Simulation summary

Compound & Space group & System & Theory & Remark & Result \\
\hline
Ru(CO)$_3$/Ru(10$\bar{1}$1) adsorption system & - & - & rev-vdW-DF2 & a ligand is bound by another atom than usual & shortest bond from adsorbate Ru to surface Ru 2.60 Å; shortest bond from adsorbate C to surface Ru 2.03 Å; shortest bond from adsorbate O to surface Ru 2.24 Å; Ru-O bond length within the adsorbate 2.33 Å; longest C-O bond length within the adsorbate 1.31 Å; longest Ru-C bond length within the adsorbate 2.06 Å \\
Au2Be & I4/mmm & - & RPBE & not checked against measurements & Fermi surface area summed over both spins 34.0 Å⁻²; mean Fermi velocity 12.3 ×10⁵ m/s; density of states at the Fermi level 0.266 states/(eV atom) \\
a-In–Ga–Zn–O with cation ratio In:Ga:Zn = 1:1:2 & - & Zn atom (bonded to 4 O; 2.29 Å from the defect) at interstitial H (charge +1; as a hydroxyl; nearest metals Zn at 2.3 Å, Ga at 2.4 Å, Ga at 2.7 Å, Zn at 2.9 Å and Zn at 3.1 Å) & r²SCAN & not checked against measurements; a learned potential made the glass; includes a lasting rearrangement of the glass; without the cell's charged background, about 0.2 eV higher per unit of positive charge; with the core hole its sign may differ & initial-state Zn 1s binding-energy shift (relative to its element's mean in the defect-free film) -0.18 eV; initial-state Zn 1s binding-energy shift (relative to the same atom without the defect) 0.18 eV \\
gaseous GaCl(NMe2)⁻ & - & singlet, anion of: chloro(dimethylamido)gallium & ωB97X-D3(BJ) & - & Hirshfeld charge on the Ga atom -0.07 e; Hirshfeld charge on the Cl atom -0.47 e; Hirshfeld charge on the dimethylamido ligand -0.46 e \\
isolated neutral As–Xe atom pair & - & lowest electronic state found, unrestricted calculation & scalar-relativistic CCSD(T) & unlike r2SCAN's & net number of unpaired spins (2.6 Å apart) 1 \\
free-standing ($\bar{1}$01) slab of monoclinic (P21/c) HfO$_2$ with 5 cation layers & - & without adsorbed species & r2SCAN on r2SCAN+rVV10 geometries & not checked against measurements & surface energy (mean of both faces) 1.6 J/m²; energy relative to the bulk monoclinic (P21/c) phase 699.0 meV per cation; magnitude of the difference between its faces' vacuum levels 0.00 eV \\
P42/nmc tetragonal HfO$_2$ containing 18.8% tin on the metal sites & - & zero stress, one Hf$_{26}$Sn$_6$O$_{64}$ special quasirandom structure (SQS) & PBEsol & the same calculation in r2SCAN+rVV10 missed its lab check; the tetragonal cell is distorted, and is tetragonal only on average & energy relative to the polar Pca21 phase 49.5 meV per formula unit \\
zinc-blende AlAs & F-43m & interstitial H, in the lowest form on its migration path & PBEsol & not checked against measurements & lowest principal value of the elastic dipole (positive if it expands the crystal) (charge -1, Fermi level at the valence band top) -2.4 eV; middle principal value of the elastic dipole (positive if it expands the crystal) (charge -1, Fermi level at the valence band top) 0.0 eV; highest principal value of the elastic dipole (positive if it expands the crystal) (charge -1, Fermi level at the valence band top) 1.0 eV \\
interstitial molecular O$_2$ in amorphous InGaZnO$_4$ & - & cavity-adjacent site, triplet η¹-O$_2$ on In when q = 0, r(In–O) = 2.63 Å, terminal O not metal-coordinated & r²SCAN & a learned potential made the glass; not checked against measurements, and a related check on crystals missed; one site in one model & transition level below conduction band (0/-2) 0.18 eV; transition level below conduction band (0/-1) 0.02 eV; transition level below conduction band (-1/-2) 0.33 eV \\
a-In–Ga–Zn–O with cation ratio In:Ga:Zn = 5:1:6 & - & O atom (bonded to 2 In and 2 Zn at 2.02 to 2.25 Å), pristine, quenched model 1 & HSE06 on r2SCAN geometries & such values missed their lab check; a learned potential made the glass & quadrupole coupling C_Q of ¹⁷O -2.36 MHz \\
amorphous SiO$_2$ slab terminated with OH at an areal density of 4.1 nm⁻² & - & etch step (*O)2SiF2 + HF(g) + iPrOH(g) → (*O)SiF3 + *OH + CH3(CH(CH3)(OH))(g) (HF breaking the Si-O back bond, with iPrOH as the proton's relay; once the site has reacted with 1 HF), at the Si atom initially bonded to two F (1.57, 1.58 Å) and two O (1.60, 1.61 Å), 1.61 Å bond cleaved, 1.45 nm² surface cell & HSE06-D3(BJ)//r2SCAN+rVV10 with a ωB97M-V cluster correction & r2SCAN+rVV10 missed its lab check on barriers; one patch of a glass that a learned potential made; one site of one small amorphous model; the surface is metastable, as it has a lower form & activation barrier (from the adsorbed state) 0.49 eV; transition-state energy (relative to the separated reactants) -0.96 eV; reverse barrier (from the adsorbed products) 0.31 eV; overall barrier (largest rise from any state to a later one, desorption included) 0.87 eV \\
wz-AlN with a cation-site Sc concentration of 33.3% & - & (0001) film, +1% biaxial strain, one Al$_{32}$Sc$_{16}$N$_{48}$ SQS & r2SCAN+rVV10 & not checked against measurements & static permittivity perpendicular to c (at fixed strain) 9.54; static permittivity along c (at fixed strain) 13.83 \\
perovskite cell of 4 SrTiO$_3$ units with 3 of its strontium atoms replaced by barium & - & lowest arrangement found, (001) film at -3% biaxial strain, space group P4mm, pseudocubic axes a ≤ b & r2SCAN+rVV10 & not checked against measurements; for one orientation of the dopants & lattice constant a 3.859 Å; lattice constant b 3.859 Å; lattice constant c 4.168 Å; volume per formula unit 62.06 Å³; mean bond angle at the anions that join octahedra 171.9 degrees \\
β-Si3N4(0001) with 6.0 NH2 and 6.0 NH per nm² & - & reaction N-H* + InMe3 → N-InMe2* + CH4 (first ligand exchange), 1.50 nm² cell & transition-state theory on HSE06-D3(BJ)//r2SCAN+rVV10 & r2SCAN+rVV10 missed its lab check on barriers & log10 of the rate of crossing the barrier in s⁻¹ (from the gas at 1 Torr, per free site, 200 °C) -2.7; log10 of the rate of crossing the barrier in s⁻¹ (from the gas at 1 Torr, per free site, 300 °C) -2.3; log10 of the rate of crossing the barrier in s⁻¹ (from the gas at 1 Torr, per free site, 400 °C) -2.0; log10 of the rate constant of crossing the barrier in s⁻¹ (from the adsorbed state, 100 °C) -4.2; log10 of the rate constant of crossing the barrier in s⁻¹ (from the adsorbed state, 200 °C) -0.6; log10 of the rate constant of crossing the barrier in s⁻¹ (from the adsorbed state, 300 °C) 1.8 \\
polar o-Hf$_{0.5}$Zr$_{0.5}$O$_2$ with 6.25% of the cations replaced by Ti & - & (111) epitaxial film, biaxial strain of +1%, alloy modelled by one Hf$_{15}$Zr$_{15}$Ti$_2$O$_{64}$ SQS, spatially uniform switching via a tetragonal structure & PBEsol & the same calculation in r2SCAN+rVV10 missed its lab check; real films switch at far lower fields & intrinsic coercive field from the path's steepest slope (forward) 10.0 MV/cm; intrinsic coercive field from the path's steepest slope (backward) 16.0 MV/cm \\
CH$_3$CH$_2$CH$_3$* → CH$_3$CH$_2$CH$_2$* + H* on Al/Ni-terminated NiAl(110) & - & - & harmonic transition-state theory on optB88-vdW//rev-vdW-DF2 & the same calculation in rev-vdW-DF2 missed its lab check on barriers & log10 of the forward rate constant in s⁻¹ (200 °C) -2.2; log10 of the forward rate constant in s⁻¹ (300 °C) 0.2; log10 of the forward rate constant in s⁻¹ (400 °C) 2.0; log10 of the backward rate constant in s⁻¹ (300 °C, per site at unit coverages) 7.1; log10 of the reaction probability per collision from the gas (300 °C) -11.9 \\
cubic platinum (Pt) & No. 225 & 1/6[11$\bar{2}$](111) slip, stretched by 3% perpendicular to the plane, with the work term for that constant stress included & RPBE on r2SCAN geometries & not checked against measurements & fault energy after the whole slip (relaxed only along the normal) 196 mJ/m² \\
an O vacancy in a stack of amorphous Al2O3 between TiN(001) electrodes & - & 3.8 Å from the electrode's outer plane at interface 1, in the amorphous Al2O3, at a site bonded to 3 Al, 8.6×10¹³ per cm² & HSE06 & one site in one model; includes a wider rearrangement of the stack; another form of the defect shifts it differently; only its sign was checked against measurements & shift of the electron barrier (positive if the effective work function rises) 1.03 eV \\
the reaction Ti(N(CH3)2)2Cl2* + SiCl3* → Ti(N(CH3)2)2Cl* + SiCl4* on Si-terminated C54-TiSi2(111) & - & - & optB88-vdW//rev-vdW-DF2 & this method puts whole depositions too far uphill & reaction energy (each species adsorbed separately) 1.21 eV \\
Σ9 (114)[1-10] symmetric tilt grain boundary in diamond-cubic Ge & - & - & r²SCAN & from thin grains and few k-points, so it can be tenths of an eV off; a lower structure may exist; may depend on the cell's size; the boundary is a wide layer & highest occupied level relative to the bulk valence band maximum -0.35 eV; lowest empty level relative to the bulk conduction band minimum 0.19 eV \\
amorphous Al2O3 with 7.2 OH per nm², carrying the product of Ru(dmbd)(CO)3 → Ru(dmbd)(CO)2* + CO & - & reaction Ru(dmbd)(CO)2* + H2 → RuH(CO)2(dmbd·H)*, 1.11 nm² cell, gas at 10 Pa & transition-state theory on ωB97M-V//r2SCAN+rVV10 & not checked against measurements; a higher saddle may lie on the way; an unconfirmed saddle; from a constrained structure, not a true saddle; one patch of a glass that a learned potential made; the product can fall back, so it assumes a further step that takes 1 s; the slab has a lower form & log10 of the net rate per site in s⁻¹, ignoring competing reactions (150 °C) -11.8; log10 of the net rate per site in s⁻¹, ignoring competing reactions (250 °C) -11.4; log10 of the net rate per site in s⁻¹, ignoring competing reactions (350 °C) -11.2; log10 of the net rate per site in s⁻¹, ignoring competing reactions (450 °C) -11.0 \\
gas-phase dissociation Ga(OMe)3 → Ga(OMe)2 + OCH3 & - & - & B2GP-PLYP-D3(BJ)//ωB97X-D3(BJ) & not checked against measurements & bond dissociation energy at 0 K 3.76 eV \\
ligand redistribution InCl$_3$(g) + AlH(CH$_3$)$_2$(g) → InHCl$_2$(g) + Al(CH$_3$)$_2$Cl(g) & - & - & PBE0-D3(BJ)//ωB97X-D3(BJ) & not checked against measurements & reaction enthalpy at 298 K -85.1 kJ/mol \\
WCl$_4$(C$_2$H$_4$) + O channel of gas-phase WOCl$_4$(C$_2$H$_4$) dissociation & - & - & B2GP-PLYP-D3(BJ)//ωB97X-D3(BJ) & not checked against measurements; a ground state's spin is unsure & bond dissociation energy at 0 K 5.98 eV \\